The point defect Cu_i in AlAs (charge state +1) was studied in r2SCAN meta-GGA, where its on-site force constant of Cu (in any direction) equals 2.4 eV/Å².